Calculated properties

Calculations on TiN(111), with a full layer of O in the places of the next N, after adsorbing 3.2 Cl per nm² (0.93 nm² cell) with rev-vdW-DF2//r²SCAN+rVV10 (remark: a rebuilt layer, which a real surface needn't reach) yield a work function Φ of 5.95 eV and a change in surface work function compared with the surface before modification of 0.14 eV.
Calculations on Re on Zr(0001) in pseudomorphic registry (3-layer film) with r²SCAN+rVV10 (remark: the slab's magnetism may be an artefact) yield a work function Φ of 4.47 eV, a min. distance, first deposited layer to substrate zirconium atoms of 2.79 Å, an absolute value of the Hirshfeld-projected spin moment per atom, top layer of 0.01 μ_B and a d-band center of the top layer relative to the Fermi level of -1.21 eV.
With r²SCAN+rVV10, we obtain for a pseudomorphic V overlayer on fcc Co(110) (3-layer film) a work function Φ of 4.06 eV, a min. distance, first deposited layer to substrate cobalt atoms of 2.49 Å, a net atomic charge from Bader analysis, per first-layer atom of 0.49 e, an absolute value of the Hirshfeld-projected spin moment per atom, top layer of 1.55 μ_B and a d-band center of the top layer relative to the Fermi level of 0.67 eV.
With rev-vdW-DF2//r²SCAN+rVV10, we obtain for initially clean Al(110) after adsorption of 17.8 S atoms per nm² (simulation cell with a 0.90 nm² cross-section parallel to the surface) (remark: a rebuilt layer, which a real surface needn't reach; r2SCAN+rVV10 missed its lab check on level shifts) a work function Φ of 4.75 eV and a change in surface work function compared with the surface before modification of 0.49 eV.
Calculations on pseudomorphic Re on Pd(100) (1 monolayer) with r²SCAN+rVV10 (remark: the slab's magnetism may be an artefact) yield a work function Φ of 5.54 eV, a min. distance, first deposited layer to substrate palladium atoms of 2.66 Å, a net atomic charge from Bader analysis, per first-layer atom of 0.22 e, an absolute value of the Hirshfeld-projected spin moment per atom, top layer of 0.04 μ_B and a d-band center of the top layer relative to the Fermi level of -0.88 eV.
With RPBE on rescaled r²SCAN geometries, we obtain for a suspended 0.44 nm diameter [001]-oriented nanowire of platinum silicide (space group Pnma) (6 atoms per unit cell, composition Pt3Si3) (remark: this method missed its lab check on elements' work functions; partly reconstructed from the ideal cut; counted from a Fermi level inside its gap) a work function of 4.41 eV.
With rev-vdW-DF2, we obtain for the rhodium (211) surface with adsorbed CN (1.07 nm² of surface per periodic cell) (remark: the surface itself rearranges; may be far too high, as forms that rebuild the surface were set aside) a work function at an adsorbate density of 12.2 nm⁻² of 8.65 eV and a q_Bader per adsorbate (average, 12.2 nm⁻²) of -0.42 e.
With RPBE on rescaled r²SCAN geometries, we obtain for an isolated 3.08 nm thick (10-10) slab of molybdenum phosphide (space group P-6m2) (asymmetric slab of 22 atomic layers, P-terminated top surface) (remark: this method missed its lab check on elements' work functions) a WF (avg. of top and bottom faces) of 4.61 eV.
With r²SCAN+rVV10, we obtain for Zr on V(100) in pseudomorphic registry (2-layer film) (remark: the slab's magnetism may be an artefact) a work function Φ of 4.19 eV, a min. distance, first deposited layer to substrate vanadium atoms of 2.97 Å, an absolute value of the Hirshfeld-projected spin moment per atom, top layer of 0.54 μ_B and a d-band center of the top layer relative to the Fermi level of 1.56 eV.
Calculations on acac-covered CoAl(110) with Al/Co termination (1.6 nm² cell, acac: acetylacetonate) with rev-vdW-DF2 (remark: the program warned about an electronic state) yield a work function at an adsorbate density of 0.6 nm⁻² of 4.45 eV, a q_Bader per adsorbate (average, 0.6 nm⁻²) of -1.94 e, a work function at an adsorbate density of 1.9 nm⁻² of 3.85 eV and a q_Bader per adsorbate (average, 1.9 nm⁻²) of -1.96 e.
Calculations on an adlayer of atomic N on Al/Ni-terminated NiAl(110) (0.94 nm² cell) with rev-vdW-DF2 (remark: the surface itself rearranges; at best metastable in rev-vdW-DF2; may be far too high, as forms that rebuild the surface were set aside) yield a work function at an adsorbate density of 14.9 nm⁻² of 4.82 eV and a q_Bader per adsorbate (average, 14.9 nm⁻²) of -1.80 e.
Calculations on Re on Mo(100) in pseudomorphic registry (θ = 1 ML) with r²SCAN+rVV10 (remark: the slab's magnetism may be an artefact) yield a work function Φ of 4.36 eV, a min. distance, first deposited layer to substrate molybdenum atoms of 2.57 Å, a net atomic charge from Bader analysis, per first-layer atom of -0.52 e, an absolute value of the Hirshfeld-projected spin moment per atom, top layer of 0.01 μ_B and a d-band center of the top layer relative to the Fermi level of -0.59 eV.